SmIr2Ge2 (space group P4/nmm); DFT (r2SCAN); DOS at EF: 0.47 per eV per atom
Pt8GaSi2 (space group C2/m); DFT (r2SCAN); DOS at EF: 0.37 per eV per atom
Zr2TiFe4As4 (space group Pm); DFT (r2SCAN); DOS at EF: 0.37 per eV per atom
Cu15Zn4Ge (space group P4/mmm); DFT (r2SCAN); DOS at EF: 0.29 per eV per atom
MgPt7In2P2 (space group I4/mmm); DFT (r2SCAN); DOS at EF: 0.36 per eV per atom
Ba4AgAu3 (space group Pm); DFT (r2SCAN); DOS at EF: 0.64 per eV per atom
Ti4C2AsTe (space group P-6m2); DFT (r2SCAN); DOS at EF: 0.43 per eV per atom
SrCa2Al2Ge2 (space group Immm); DFT (r2SCAN); DOS at EF: 0.25 per eV per atom